With HSE06 hybrid DFT, we obtain for the tetragonal BiCa4Te2I (1 0 0) surface [I4/mmm] (15.8 Å film) an EA of 2.5 eV.
Calculations on the (110) surface of BiNbO4 [Cmc21] (11.3 Å film) with DFT (PBEsol) yield an EA of 3.7 eV.
Calculations on the (11-20) surface of Cd5SSeTe3 [R3m] (8.9 Å film) with HSE06 hybrid DFT yield an EA of 3.8 eV.
With DFT (PBEsol), we obtain for the trigonal Zn2BaSb2 (11-20) surface [P-3m1] (9.1 Å film) an EA of 2.9 eV.
With r2SCAN meta-GGA, we obtain for the (110) surface of RbNa2Bi [Fm-3m] (14.1 Å film) an EA of 2.7 eV.
Calculations on the monoclinic SnCdPb3Te5 (0 1 0) surface [Cm] (9.0 Å film) with HSE06 hybrid DFT yield an EA of 3.7 eV.
Calculations on the (110) surface of half-Heusler LiZnAs [F-43m] (16.6 Å film) with r2SCAN meta-GGA yield an EA of 2.9 eV.
With DFT (PBEsol), we obtain for the rhombohedral Ag2SrLi2P2 (10-11) surface [R-3m] (3.7 Å film) an EA of 3.2 eV.
Calculations on the (010) surface of MgCdSSe [Pm] (18.7 Å film) with DFT (PBEsol) yield an EA of 4.2 eV.
With DFT (PBEsol), we obtain for the tetragonal Al4InSb5 (1 0 0) surface [I-4] (14.8 Å film) an EA of 4.4 eV.
Calculations on a nanosheet of monoclinic Sn3Zr2S3Se7 [Cm] (1 layer) with HSE06+D3(BJ) (remark: doubtful: this k-mesh is coarse for a metal) yield an EA of 5.8 eV.
With DFT (PBEsol), we obtain for the rhombohedral Pb2CGe (11-20) surface [R3m] (4.0 Å film) an EA of 4.0 eV.
With DFT (PBEsol), we obtain for the monoclinic Al2Cs2P2S (0 1 0) surface [C2/m] (4.0 Å film) an EA of 1.8 eV.
Calculations on the monoclinic CdMg2O3 (0 1 0) surface [Cc] (10.1 Å film) with r2SCAN meta-GGA yield an EA of 3.4 eV.
With DFT (PBEsol), we obtain for Se_Si^0 in a sheet of SiSbSe3 (30-atom cell) (remark: doubtful) an EA of 4.4 eV.
Calculations on the tetragonal VLaO4 (1 0 0) surface [P4/nbm] (5.7 Å film) with HSE06 hybrid DFT yield an EA of 3.2 eV.